Task: estimate the TASK on r²SCAN geometries result for InGaZnO<sub>4</sub> (space group R3m) doped with 3.1×10²¹ cm⁻³ La on 25% of the Zn sites (layered Ga/Zn ordering, periodically repeated neutral impurities, r2SCAN lattice of the pure host crystal, spin-orbit coupling not included) (remark: not checked against measurements; the valence band edge is ill-defined).
Answer: shift on doping of the lowest level into which the valence band edge splits -1.136 eV, spectral weight of the lowest level into which the valence band edge splits 8 %, shift on doping of the second-lowest level into which the valence band edge splits -0.962 eV, spectral weight of the second-lowest level into which the valence band edge splits 15 %, shift on doping of the third-lowest level into which the valence band edge splits -0.569 eV and spectral weight of the third-lowest level into which the valence band edge splits 45 %